Computed values

1. Tl$_{3}$B$_{3}$S$_{10}$ (011) surface (space group P-1), Tl-terminated, with Tl and TlS$_{2}$ beneath: DFT-r2SCAN surface energy γ 0.1 J/m2
2. Ba2Sb (space group I4/mmm), (101) surface, ending in half a plane of Ba over Ba and Sb: r2SCAN+rVV10 surface energy γ 0.5 J/m2
3. MgVO3 (space group Cmcm), (010) surface, ending in O over MgV: r2SCAN+U surface energy γ 0.9 J/m2
4. PdBi$_{2}$O$_{4}$ (001) surface (space group P4/ncc), PdO$_{4}$-terminated, with 4 Bi beneath: DFT-r2SCAN surface energy γ 0.5 J/m2
5. Fe8Pt (space group I4/mmm), (100) surface, ending in 3 Fe over Fe2Pt: DFT-r2SCAN surface energy γ 2.5 J/m2
6. Cu$_{4}$BaAs$_{2}$ (10-14) surface (space group R-3m), Cu-terminated, with Cu and As beneath: DFT-r2SCAN surface energy γ 0.7 J/m2
7. SnEu (110) surface (space group Cmcm), Eu-terminated, with Sn beneath: DFT-r2SCAN surface energy γ 0.9 J/m2
8. AlB2-type scandium diboride (0001) surface, terminated by a half-occupied layer of Sc, with 2 B beneath: DFT-r2SCAN surface energy γ 3.4 J/m2
9. Rh$_{3}$LuB (110) surface (space group Pm-3m), terminated by a half-occupied layer of Rh, with LuRhB beneath: DFT-r2SCAN surface energy γ 2.3 J/m2
10. SrZr$_{4}$As$_{6}$O$_{24}$ (0001) surface (space group R-3), Zr-terminated, with 3 O and 3 O beneath: DFT-r2SCAN surface energy γ 0.9 J/m2
11. FeNa$_{2}$KO$_{3}$ (100) surface (space group Pnma), terminated by a half-occupied layer of Na$_{4}$O$_{2}$, with KFeO beneath: r2SCAN+U surface energy γ 0.9 J/m2
12. WB$_{4}$ (tungsten tetraboride) (space group P6$_{3}$/mmc), (0001) surface plane, B-terminated, with B and W beneath: DFT-r2SCAN surface energy γ 4.3 J/m2